Simulation summary

DFT (r2SCAN) gives Ag-site Au (Au(Ag)) in AgCu2 (Fd-3m) (on 1 of 8 sublattice sites) a density of states N(E) averaged over approximately E_F ± 0.4 eV of 0.297 states/eV per atom.
DFT (r2SCAN) gives VMnFeAl (F-43m) (remark: doubtful) a volume per atom of 12 Å³ per atom.